Calculated properties

Ti5Si3 (space group P63/mcm), N at a vacancy of Si near Si on Ti's site, replacing one 4d Ti atom by r2SCAN meta-GGA (remark: probably only metastable against splitting into two defects) → displacement of the N atom from the nearest ideal Si lattice site 0.83 angstrom